| Crystal | Symmetry | Case | experiment | Method | Remark | Result |
|---|---|---|---|---|---|---|
| hexagonal Zr2CdC | P63/mmc | - | - | WC | - | density of states within about 0.2 eV of the Fermi level 0.705 states/eV per atom |
| Fe2CoNiB4 | Amm2 | +0.5% biaxial strain in the (010) plane | - | PBEsol+DMFT | - | largest lasting moment of a d shell in the paramagnet 0.541 μB; largest instantaneous moment of a d shell 1.767 μB; mass enhancement of the quasiparticles 1.915 |
| hexagonal SrIr3Ga2 | P6/mmm | - | - | PET-OMAD-S (machine-learned potential) | - | lowest optical phonon at the zone centre (negative if imaginary) 31.32 cm⁻¹ |
| monoclinic KLiCdO2 | C2/m | - | - | LMBJ | doubtful | hole mass (harmonic mean over directions) 2.634 m_e |
| cubic WAs2 | Pa-3 | - | - | PET-MAD-S 1.6 (machine-learned potential) | - | elastic Debye temperature 141.6 K |
| triclinic C16H2Br2F10N4 | P-1 | at 2 GPa | - | r2SCAN+D4 | doubtful | mean electron effective mass 5.02 m_e |
| tetragonal Ta2B | I4/mcm | +3% uniaxial strain along [100] | unstrained Ta2B (C16 (Al2Cu type), I4/mcm): band gap = 0 eV (a metal, no gap) | vdW-DF-cx | - | calculated band gap 0.00 eV |
| tetragonal K2CuAuCl6 | I4/mmm | +0.5% biaxial strain in the (001) plane | - | PBEsol+DMFT | - | largest lasting moment of a d shell in the paramagnet 0.001 μB; largest instantaneous moment of a d shell 0.248 μB |
| hexagonal LiAgC2 | P-6m2 | -3% biaxial strain in the (0001) plane | - | MN15-L | - | mean electron effective mass 0.33 m_e |
| HfFe2 | Fd-3m | spins parallel | - | LDA | - | volume 13.0 Å³/atom |
| rhombohedral SrMg2Au2Si2 | R-3m | - | - | PET-MAD-S 1.6 (machine-learned potential) | - | lowest optical phonon at the zone centre (negative if imaginary) 46.21 cm⁻¹ |
| rhombohedral Sc2InN | R-3m | +1% uniaxial strain along [0001] | - | r2SCAN | - | density of states within about 0.2 eV of the Fermi level 0.497 states/eV per atom; mean Fermi velocity 4.729 10⁵ m/s; energy relative to the unstrained cell 0.961 meV/atom; uniaxial stress, positive in tension 1.965 GPa |